DFT results

With DFT-PBEsol, we obtain for Pd₂NiB₃ (Cmcm) (+2% uniaxial strain along [010]) an a of 3.155 Å, a lattice parameter b of 23.64 Å, a length of lattice vector c of 3.038 Å, a crystallographic density Dx of 8.910 g/cm^3, an average nearest-neighbour interatomic distance of 1.999 Å and a shortest bond length from B to its first coordination sphere of 1.746 Å. With PBE+D3(BJ), we obtain for WMoS4 (Pm) (+1.2% biaxial strain in the (001) plane) an average DOS within approximately ±0.4 eV of the Fermi level of 0.316 states/eV per atom, a strain energy of 3.281 meV atom⁻¹ and a mean in-plane stress (negative in compression) of 2.312 GPa. With DFT-r2SCAN, we obtain for ordered Ge₀.₅Sn₀.₅O₂ (P2₁/c) (+1.6% biaxial strain in the (001) plane) a lowest ω_opt(Γ) (< 0 if imaginary) of 136.8 cm-1. Calculations on ordered MoS₀.₅Se₁.₅ (Pmn2₁) (-0.8% biaxial strain in the (001) plane) with r2SCAN+D3(BJ) yield a volume of 19.6 A^3/atom. Calculations on ordered NbAs₀.₅P₀.₅ (Cm) (+2% uniaxial strain along [100]) with DFT-PBE yield a strain energy of 3.841 meV atom⁻¹ and an axial stress under uniaxial loading (tensile positive) of 3.668 GPa. With AM05, we obtain for ZnCdGaSc3O8 (R3m) (on the lattice of ZnCdGaAl3O8) an average electron effective mass of 0.39 m_e. Calculations on antifluorite Li2Te (Fm-3m) (at 2 GPa) with DFT-r2SCAN yield a direction-averaged hole mass mh (harmonic mean) of 0.474 m_e. With DFT-PBE, we obtain for hcp Y (P63/mmc) an average DOS within approximately ±0.2 eV of the Fermi level of 1.988 states/eV per atom and a ⟨vF⟩ of 2.693 10⁵ m/s.